Calculated properties

| Formula | Symmetry | Method | Result |
|---|---|---|---|
| Al5CoV | P4/mmm | r2SCAN | E_form -0.3 eV atom⁻¹ |
| Rb3SnBr6 | R-3 | r²SCAN + spin-orbit coupling | SOC-induced valence-band spin splitting 0.00 meV; spin-splitting parameter α of the valence band 0.00 eV Å; conduction-electron spin splitting 0.00 meV; spin-splitting strength α in the conduction band 0.00 eV Å |
| CuSbAsO6 | C2/c | r2SCAN | conduction-band density-of-states effective mass 7.0 m0; effective density of states in the conduction band at 300 K 4.6e+20 cm^-3; energy of the next same-spin conduction band above the lowest conduction band 1.77 eV; effective mass (holes) 3.2 m0; effective hole mass for density of states calculations 5.8 m0; effective valence band density of states (300 K) 3.5e+20 cm^-3 |
| InAu6Mn2 | C2/m | r2SCAN | E_form -0.2 eV atom⁻¹ |